Bi2Sb2Se3Te3 [C2/m] by r²SCAN+D3(BJ) => E_mix (ref. Sb4Se3Te3 and Bi4Se3Te3, both C2/m) -2.966 meV atom⁻¹